Computed values

According to optB86b-vdW, a bilayer of GaSe-type GaInS2 (S-Ga-In-S from the bottom) on SnSe2 in AbC BaaB stacking (bottom-up stacking notation, uppercase anions, strained into a commensurate 1×1 cell) (remark: not checked against measurements; sensitive to the choice of valence shells) has an energy relative to AbC AccA stacking of 0.17 meV per unit cell and an interlayer spacing d (between the facing atomic planes) of 3.062 Å.